DFT results

- CsCl-type MgPd (space group Pm-3m): PBE (remark: doubtful) average electron speed at the Fermi level 6.189 10⁵ m/s